Simulation summary

Compound & Case & Theory & Remark & Result \\
\hline
clean Ta(110) surface & C atom (in C2H5O; bonded to 2 H, O and C) of reacted EtOH (split into C2H5O (on Ta) and H (on Ta)), coverage = 0.81/nm2 & RPBE ΔSCF on r²SCAN+rVV10 geometries & not checked against measurements; other products may be lower & core-level C 1s binding-energy shift (relative to C bonded to 2 H, O and C in gaseous EtOH, after adding the adsorbate-free surface's work function) -1.31 eV \\
clean Ir(111) surface & C atom (in C14H17Ru; bonded to C and Ru, and to 3 Ir of the surface) of reacted Ru(EtCp)2 (split into C14H17Ru (on Ir) and H (on Ir)), coverage = 0.98/nm2 & r²SCAN ΔSCF on r²SCAN+rVV10 geometries & not checked against measurements; other products may be lower & ΔE$_{B}$(C 1s) after adding the work function Φ of the adsorbate-free surface, relative to C bound to H, 2 C and Ru in gaseous (EtCp)2Ru (1.43, 1.43 and 2.18 Å from its non-H neighbors) -0.13 eV; initial-state part of the C 1s shift (relative to C bonded to H, 2 C and Ru in gaseous Ru(EtCp)2, 1.43, 1.43 and 2.18 Å from its heavy neighbours, after adding the adsorbate-free surface's work function) 2.99 eV; final-state (screening) part of the C 1s shift (relative to C bonded to H, 2 C and Ru in gaseous Ru(EtCp)2, 1.43, 1.43 and 2.18 Å from its heavy neighbours, after adding the adsorbate-free surface's work function) -3.12 eV \\
4H-SiC(0001), with one OH on each top Si atom & C atom (bonded to 3 H and Al; one of 2 alike) of intact adsorbed AlMe2Cl, coverage 1.02 per nm² & PBEsol ΔSCF on r²SCAN+rVV10 geometries & not checked against measurements; an idealized termination & C 1s core-level shift with respect to C bound to 3 H and Al in gaseous dimethylaluminum chloride -2.32 eV \\
bare W(110) & C atom (bonded to 2 O, and to 2 W of the surface) of intact adsorbed CO2, coverage 0.88 per nm² & r²SCAN ΔSCF on r²SCAN+rVV10 geometries & not checked against measurements; at best metastable, as a reacted form is lower & shift in C 1s core ionisation energy (binding energy plus adsorbate-free surface work function) relative to carbon attached to 2 O in CO$_{2}$ gas -6.95 eV; initial-state (IS) shift of the C 1s core-electron binding energy from that of C attached to 2 O in gaseous CO$_{2}$, corrected by adding the adsorbate-free surface's work function -1.18 eV; screening contribution to the C 1s binding energy shift with respect to C bound to 2 O in gaseous CO$_{2}$, with the work function of the adsorbate-free surface added -5.77 eV \\
β-Si3N4(0001) with 6.0 NH2 and 6.0 NH per nm² & C atom (in C6H18HfN3; bonded to 3 H and N; one of 2 alike) of the adsorbed product of the step N-Hf(NEtMe)3* + NH3 → N-Hf(NH2)(NEtMe)2* + HNEtMe (earlier: Hf(NEtMe)4 binds at N-H and loses NEtMe as HNEtMe), coverage 0.67 per nm² & r²SCAN ΔSCF on r²SCAN+rVV10 geometries & not checked against measurements; the product may have lower forms & C 1s CLS (reference: C bound to 3 H and 1 N in gas-phase TEMAHf) -1.54 eV; carbon 1s chemical shift (initial-state part only) vs. C bonded to 3 H and N in gas-phase tetrakis(ethylmethylamino)hafnium -0.87 eV; final-state term ΔE$_{final}$ of the C 1s binding-energy shift from C with 3 H and one N as nearest neighbours in Hf(NEtMe)4 vapour -0.67 eV \\
clean Rh(111) surface & C atom (bonded to 3 H and Si; one of 3 alike) of intact adsorbed SiMe3(NMe2), coverage = 1.01/nm2 & PBEsol ΔSCF on r²SCAN+rVV10 geometries & not checked against measurements & C 1s BE shift from C attached to 3 H and one Si in TMSDMA vapor, after addition of the adsorbate-free substrate's work function -0.58 eV \\
clean RuAl(110) surface & C atom (in C2H5; bonded to 3 H and C, and to Ru of the surface) of reacted ZnEt2 (split into C2H5Zn (on Ru) and C2H5 (on Ru)), coverage = 1.00/nm2 & r²SCAN ΔSCF on r²SCAN+rVV10 geometries & not checked against measurements; other products may be lower & binding-energy shift of the C 1s XPS peak, vacuum-referenced by adding the adsorbate-free surface's work function, relative to C attached to 3 H and one C in gas-phase ZnEt2 -0.50 eV; initial-state part of the C 1s shift (relative to C bonded to 3 H and C in gaseous ZnEt2, after adding the adsorbate-free surface's work function) 2.37 eV; final-state (screening) part of the C 1s shift (relative to C bonded to 3 H and C in gaseous ZnEt2, after adding the adsorbate-free surface's work function) -2.87 eV \\
clean TiN(100) surface & C atom (in C2H6N; bonded to 3 H and N; one of 2 alike) of the adsorbed product of the step HfCp(NMe2)3 → Hf(C5H5)(NMe2)2* + NMe2*, coverage = 0.86/nm2 & PBEsol ΔSCF on r²SCAN+rVV10 geometries & not checked against measurements; the program warned about the relaxation's electronic state; the product may have lower forms; the hole is probably overscreened in this small cell & ΔBE(C 1s) vs. C bonded to 3 H and N in HfCp(NMe2)3(g) (adsorbate-free surface work function added) -1.78 eV \\
(101) surface of α-cristobalite SiO$_{2}$ with a single-silanol density of 4.9 nm⁻² & C atom (in C2H2; bonded to H and C, and to O of the surface) of reacted C2H2 (turned into C2H3O (with OH from the slab, on Si)), coverage = 0.61/nm2 & HSE06 ΔSCF on r²SCAN+rVV10 geometries & not checked against measurements; other products may be lower & C 1s core-level shift (CLS) referenced to the C with H and C as bonded neighbors in isolated gas-phase C$_{2}$H$_{2}$ 0.88 eV \\
hydroxylated monoclinic HfO$_{2}$ ($\bar{1}$11) facet with 2.3 terminal OH and 2.3 μ-OH groups per nm² & C atom (bonded to 2 H and 2 C) of intact adsorbed (3-aminopropyl)triethoxysilane, coverage = 0.76/nm2 & PBEsol ΔSCF on r²SCAN+rVV10 geometries & not checked against measurements; partly dissociated, with a bond stretched by over 18%; a bond of the surface opens & core-level C 1s binding-energy shift (relative to C bonded to 2 H and 2 C in gaseous APTES) -0.44 eV \\
hydroxylated α-Al2O3(0001), with 15.3 bridging OH per nm² & C atom (bonded to 2 H, C and Zn; one of 2 alike) of intact adsorbed ZnEt2, coverage 0.73 per nm² & PBEsol ΔSCF on r²SCAN+rVV10 geometries & not checked against measurements & core-level C 1s binding-energy shift (relative to C bonded to 2 H, C and Zn in gaseous ZnEt2) -1.58 eV \\
Ru(0001)-p(2×2)-O (θ = 1/4, hcp sites) & C atom (bonded to 3 H and C) of intact adsorbed EtOH, coverage = 0.99/nm2 & r²SCAN ΔSCF on r²SCAN+rVV10 geometries & not checked against measurements; the hole is probably overscreened in this small cell & core-level C 1s binding-energy shift (relative to C bonded to 3 H and C in gaseous EtOH, after adding the adsorbate-free surface's work function) -0.48 eV; final-state (screening) part of the C 1s shift (relative to C bonded to 3 H and C in gaseous EtOH, after adding the adsorbate-free surface's work function) -1.82 eV \\
H-terminated Si$_{0.5}$Ge$_{0.5}$(100)-(2×1) (one H per dimer atom) & C atom (in C2H5; bonded to 2 H and C, and to Si of the surface) of reacted AlEt3 (split into C4H10Al (on Ge) and C2H5 (on Si)), coverage = 0.82/nm2 & PBEsol ΔSCF on r²SCAN+rVV10 geometries & not checked against measurements; one random arrangement of the alloy; other products may be lower & carbon 1s core-electron binding energy shift (ΔCEBE) from C bonded to 2 H, C and Al in an isolated Al(C₂H₅)₃ molecule -0.01 eV \\
bare Co(0001) & C atom (in CO; bonded to O, and to 3 Co of the surface) of reacted Mo(CO)6 (split into C5MoO5 (on Co) and CO (on Co)), coverage 1.19 per nm² & PBEsol ΔSCF on r²SCAN+rVV10 geometries & not checked against measurements; other products may be lower & C 1s core-level shift (work function of the adsorbate-free surface added) with respect to C bound to O and Mo in gaseous molybdenum hexacarbonyl -2.98 eV \\
Mo(110), with half a layer of O in threefold hollows (2×1) & C atom (in CO; bonded to O, and to 2 Mo of the surface) of reacted Mo(CO)6 (split into C5MoO5 (on Mo and O) and CO (on Mo)), coverage 0.89 per nm² & r²SCAN ΔSCF on r²SCAN+rVV10 geometries & not checked against measurements; other products may be lower & C 1s core-level shift (work function of the adsorbate-free surface added) with respect to C bound to O and Mo in gaseous molybdenum hexacarbonyl -3.10 eV; initial-state part of the C 1s shift (relative to C bonded to O and Mo in gaseous hexacarbonylmolybdenum, after adding the adsorbate-free surface's work function) -0.02 eV; final-state (screening) part of the C 1s shift (relative to C bonded to O and Mo in gaseous hexacarbonylmolybdenum, after adding the adsorbate-free surface's work function) -3.08 eV \\
Si & substitutional C impurity adjacent to a substitutional Sb impurity, charge -1, atom: C with 3 Si at 1.87 to 1.89 Å, part of the defect & HSE06 ΔSCF on r²SCAN geometries & such values missed their lab check; one k-point can split like atoms by about 0.3 eV & C 1s core-level shift with respect to C_Si in the 0 charge state -2.24 eV \\